## bare tetragonal SrTiO3(001), SrO-ended, ordered monolayer of the thiol C8H18S (R-SH → RS* + H*, R = octyl, H* on a surface anion), surface density 4.95 molecules per nm², 3 in each cell
optB88-vdW on rev-vdW-DF2 geometries results
remark: this kind of calculation missed its lab check; such changes were mostly too negative; protons moved, so the layer isn't quite the equation's product
change in work function on coating (the step in the vacuum level, with no band bending): 1.94 eV